compound  case  method  remark  result
MoCl₄ adsorbed on tetragonal MoSi₂(110) with mixed Mo/Si termination  -  RPBE//rev-vdW-DF2  the same calculation in rev-vdW-DF2 missed its lab check  surface binding energy of the adsorbate, Eb (negative if bound) -3.08 eV; formation energy relative to Mo(s), HCl(g) and H₂(g) -3.77 eV
H₂O adsorbed on F-precovered Ir(211) with 12.8 F atoms per nm²  periodic surface cell of 1.09 square nanometres  rev-vdW-DF2  this method missed its lab check on clean surfaces; the layer rearranges into a higher form than its reference, and a lower one may exist  surface binding energy of the adsorbate, Eb (negative if bound) -1.45 eV; change in E_ads with respect to the pristine surface (positive = less strongly bound) -0.73 eV
H2 adsorbed on Mo(110) precovered with 2.3 (EtCp) per nm²  1.75 nm² cell  rev-vdW-DF2  this method missed its lab check on clean surfaces; an adsorbed state may be short-lived; it may split as it lands  surface binding energy of the adsorbate, Eb (negative if bound) -0.16 eV
Co(acac)3 adsorbed on Si-terminated CoSi2(111) precovered with 2.0 N(CH3)2 per nm²  1.49 nm² cell, acac: acetylacetonate  optB88-vdW//rev-vdW-DF2  the same calculation in rev-vdW-DF2 missed its lab check on clean surfaces  surface binding energy of the adsorbate, Eb (negative if bound) -1.32 eV
pyridine adsorbed on GaAs(100)-(2×2), ending in As dimers with one H each  coverage 0.78 per nm², intact  ωB97M-V//r2SCAN+rVV10  not checked against measurements  adsorption energy, negative when adsorption is favourable -0.57 eV
SiMe3Cl adsorbed on bare anatase TiO2(001)  adsorbed without dissociation, 0.78/nm²  r2SCAN+rVV10  not checked against measurements; the real surface's reconstruction is left out; the surface is metastable, as it has a lower form; at best metastable, as a reacted form is lower in r2SCAN+rVV10  adsorption energy, negative when adsorption is favourable -0.75 eV
Hf(N(CH3)2)4 adsorbed on Si-terminated HfSi(210) (axes b < c < a)  -  rev-vdW-DF2  this method missed its lab check  surface binding energy of the adsorbate, Eb (negative if bound) -2.79 eV; formation energy relative to Hf(s), CH₄(g), NH₃(g) and H₂(g) 2.93 eV
Cu(iPr-amd) adsorbed on Al-terminated θ-CuAl2(001) precovered with 0.5 iPr-amd per nm²  1.83 nm² cell, iPr-amd: N,N'-diisopropylacetamidinate  r2SCAN+rVV10//rev-vdW-DF2  the same calculation in rev-vdW-DF2 missed its lab check on clean surfaces  surface binding energy of the adsorbate, Eb (negative if bound) -4.60 eV; change in E_ads with respect to the pristine surface (positive = less strongly bound) 0.08 eV